Calculated properties

tetragonal Zn2CuPt2Ti2Mg (space group P-4m2, No. 115), neutral Pt vacancy (8-fold site), 32-atom cell by HSE06 hybrid DFT -> D(E) averaged from about 0.4 eV below to about 0.4 eV above EF 0.432 states/eV per atom
monoclinic ordered Ge0.5Si2Sn0.5C2 (space group Cm, No. 8), Ga substituting for Ge, 1 in 5 by r²SCAN+SOC -> D(E) averaged from about 0.4 eV below to about 0.4 eV above EF 0.086 states/eV per atom
Ti5Al2C2N (space group R-3m) by vdW-DF-cx -> D(E) averaged from about 0.4 eV below to about 0.4 eV above EF 0.391 states/eV per atom
NiAs-type aluminium arsenide (space group P6_3/mmc, No. 194), Na substituting for Al, 6.25% Na by r2SCAN meta-GGA -> D(E) averaged from about 0.4 eV below to about 0.4 eV above EF 0.311 states/eV per atom
cubic Cu7P (space group Fm-3m, No. 225), neutral Cu vacancy (next to 10 Cu and 2 P), 32-atom cell by rMS-RPBEl -> D(E) averaged from about 0.4 eV below to about 0.4 eV above EF 0.293 states/eV per atom
orthorhombic GaNi4Sc (space group Cmmm, No. 65), neutral Sc vacancy, 36-atom cell by DFT-LDA -> D(E) averaged from about 0.4 eV below to about 0.4 eV above EF 0.814 states/eV per atom
triclinic Sn2Si4C3Ge3 (space group P1, No. 1), neutral Sn-on-Ge antisite (next to 3 Si and 1 Sn), 24-atom cell by DFT-LDA -> D(E) averaged from about 0.4 eV below to about 0.4 eV above EF 0.190 states/eV per atom
tetragonal Pt2Hf2Sc (space group P4/mbm, No. 127) by DFT-LDA -> D(E) averaged from about 0.4 eV below to about 0.4 eV above EF 0.953 states/eV per atom
orthorhombic AlPd2 (space group Pnma, No. 62), Fe substituting for Pd (site 2 of 2), 1 in 16 by HSE06 hybrid DFT -> D(E) averaged from about 0.4 eV below to about 0.4 eV above EF 0.256 states/eV per atom, DOS spin polarization near EF -1.68 %, net spin magnetization integrated over the cell 3.715 Bohr magnetons, maximum local spin moment 3.517 Bohr magnetons
Ta3Nb2CrC6 (space group P3m1), Ni substituting for Cr, 1 in 4 by r²SCAN+rVV10 -> D(E) averaged from about 0.4 eV below to about 0.4 eV above EF 0.310 states/eV per atom, DOS spin polarization near EF -3.42 %, maximum local spin moment 2.209 Bohr magnetons
tetragonal AuNb2Ta3 (space group P4/mmm, No. 123) by HISS -> D(E) averaged from about 0.4 eV below to about 0.4 eV above EF 0.766 states/eV per atom
hexagonal Re2Hf (space group P6_3/mmc, No. 194) by rSCAN -> D(E) averaged from about 0.4 eV below to about 0.4 eV above EF 0.811 states/eV per atom
tetragonal PdFeNb2 (space group P4/mmm, No. 123), Ni substituting for Fe, 25% Ni by r2SCAN meta-GGA -> D(E) averaged from about 0.4 eV below to about 0.4 eV above EF 0.892 states/eV per atom
L12 Pd3Fe (space group Pm-3m, No. 221), Mn substituting for Fe, 1 in 8 by DFT (PBEsol) -> D(E) averaged from about 0.4 eV below to about 0.4 eV above EF 0.958 states/eV per atom, DOS spin polarization near EF -43.87 %, net spin magnetization integrated over the cell 34.07 Bohr magnetons, maximum local spin moment 3.889 Bohr magnetons
hexagonal SnLiSr (space group P-6m2, No. 187) by r2SCAN meta-GGA -> D(E) averaged from about 0.4 eV below to about 0.4 eV above EF 0.256 states/eV per atom
tetragonal ordered Hf0.5Ti0.5NiCuIn (space group P-4m2, No. 115), neutral Ti-on-Hf antisite, 32-atom cell by HSE06 hybrid DFT -> D(E) averaged from about 0.4 eV below to about 0.4 eV above EF 0.339 states/eV per atom